reaction Ti(N(CH3)2)3(Cp)* → Ti(cyclo[CCHCHCHCH])(N(CH3)2)3* + H* on Si-terminated C54-TiSi2(111) precovered with 13.2 H per nm², A = 1.82 nm²; r²SCAN+rVV10//rev-vdW-DF2 (remark: the same calculation in rev-vdW-DF2 missed its lab check on clean surfaces' barriers; the layer has a lower arrangement that the search missed; the surface itself rearranges; counts from the reactant's rearranged layer; the top may be too high, as its layer is in a higher form than the reactant's; the search may have missed a lower arrangement of the layer; may include a further rebuilding of the surface; the clean surface was searched harder than the layer; it binds differently on the clean surface); energy of the transition state less that on the clean surface, both relative to the gas 0.62 eV
the reaction HCl* + O* → OH* + Cl* on Ru(0001) precovered with 9.8 O per nm², 1.02 nm² cell; RPBE//rev-vdW-DF2 (remark: the clean surface's value is doubtful); energy of the transition state less that on the clean surface, both relative to the gas 0.99 eV
(CH₃)₃CNH₂* dissociation into (CH₃)₃CNH* + H* on the Mo(110) surface at an acac coverage of 2.3 nm⁻², 1.75 nm² cell, acac: acetylacetonate; r²SCAN+rVV10//rev-vdW-DF2 (remark: the same calculation in rev-vdW-DF2 missed its lab check on clean surfaces' barriers; the layer has a lower arrangement that the search missed; the barrier may be too high, as the path starts above the reactants' lowest state; the clean surface's cell may differ in width); energy of the transition state less that on the clean surface, both relative to the gas 0.81 eV
SiHCl₃* → SiCl₃* + H* step on a NiSi(111) slab with Ni/Si termination and 1.9 acac per nm² already adsorbed, 1.54 nm² cell, acac: acetylacetonate; r²SCAN+rVV10//rev-vdW-DF2 (remark: the same calculation in rev-vdW-DF2 missed its lab check on clean surfaces' barriers; the clean surface's cell may differ in width); energy of the transition state less that on the clean surface, both relative to the gas 0.03 eV
CH₃CH(CH₃)OH(a) → CH₃CH(CH₂)OH(a) + H(a) on Rh(111) precovered with 1.3 hexafluoroacetylacetonato ligands/nm², 1.57 nm² cell, hfac: hexafluoroacetylacetonate; r²SCAN+rVV10//rev-vdW-DF2 (remark: the same calculation in rev-vdW-DF2 missed its lab check on clean surfaces' barriers; the slab's lower magnetic state isn't used; the clean surface's cell may differ in width); energy of the transition state less that on the clean surface, both relative to the gas -0.60 eV
reaction Ru(Me-amd)2(CO)2* → Ru(Me-amd)2(CO)* + CO* on Al-terminated RuAl(100) precovered with 14.9 Al per nm², 1.61 nm² cell, Me-amd: N,N'-dimethylacetamidinate; optB88-vdW//rev-vdW-DF2 (remark: the same calculation in rev-vdW-DF2 missed its lab check on clean surfaces' barriers; the saddle has no imaginary mode on a rigid slab; the surface itself rearranges; the layer is metastable; an earlier saddle may be higher; it binds differently on the clean surface); energy of the transition state less that on the clean surface, both relative to the gas -0.39 eV
surface reaction SiH₃CH₃(a) → SiH₂CH₃(a) + H(a) on the Si termination of NbSi₂(10-12) in the presence of 13.7 preadsorbed Si atoms per nm², A = 1.53 nm²; r²SCAN+rVV10//rev-vdW-DF2 (remark: the same calculation in rev-vdW-DF2 missed its lab check on clean surfaces' barriers; the layer has a lower arrangement that the search missed; it binds differently on the clean surface); energy of the transition state less that on the clean surface, both relative to the gas 1.12 eV
reaction Ti(N(CH3)2)2Cl2* → Ti(CH3NCH2)(N(CH3)2)Cl2* + H* on Al-terminated γ-TiAl(110) precovered with 5.8 C2H5 per nm², A = 1.37 nm²; r²SCAN+rVV10//rev-vdW-DF2 (remark: the same calculation in rev-vdW-DF2 missed its lab check on clean surfaces' barriers; the surface itself rearranges; the energy of spin polarization is rev-vdW-DF2's; may include a further rebuilding of the surface; the slab's lower magnetic state isn't used; it binds differently on the clean surface); energy of the transition state less that on the clean surface, both relative to the gas 2.59 eV
dissociation of adsorbed Ir(hfac)(CO)₂ into adsorbed Ir(hfac)(CO) and adsorbed CO on Ir(211) carrying 2.2 preadsorbed Si atoms per nm², 1.82 nm² cell, hfac: hexafluoroacetylacetonate; r²SCAN+rVV10//rev-vdW-DF2 (remark: the same calculation in rev-vdW-DF2 missed its lab check on clean surfaces' barriers; it binds differently on the clean surface; the top lies below the separated reactants or products); energy of the transition state less that on the clean surface, both relative to the gas 0.76 eV
the reaction Al(CH3)2Cl* → Al(CH3)2* + Cl* on Al/Ni-terminated NiAl(110) precovered with 3.0 (EtCp) per nm², 1.64 nm² cell; r²SCAN+rVV10//rev-vdW-DF2 (remark: the same calculation in rev-vdW-DF2 missed its lab check on clean surfaces' barriers; getting through the layer probably has a higher barrier; it binds differently on the clean surface; the clean surface's cell may differ in width); energy of the transition state less that on the clean surface, both relative to the gas 1.18 eV
SiHCl₃* → SiCl₃* + H* step on CsCl-type RuSi(110) with Ru/Si termination and a PF₃ precoverage of 3.1 nm⁻², A = 0.97 nm²; RPBE//rev-vdW-DF2 (remark: the clean surface's value is doubtful); energy of the transition state less that on the clean surface, both relative to the gas 1.09 eV
dissociation of adsorbed Co(CH₂CHCH₂)(CO)₃ into adsorbed Co(CO)₃ and CH₂CHCH₂ on Si-terminated CoSi₂(111) with 6.1 preadsorbed Co atoms per nm², A = 1.49 nm²; optB88-vdW//rev-vdW-DF2 (remark: the same calculation in rev-vdW-DF2 missed its lab check on clean surfaces' barriers; the barrier may be far too high, as the path may not begin at the reactant's lowest pose; a lower path, on which other bonds change too, may exist; only an estimate, as no saddle converged; it binds differently on the clean surface; the clean surface's value is doubtful); energy of the transition state less that on the clean surface, both relative to the gas -1.88 eV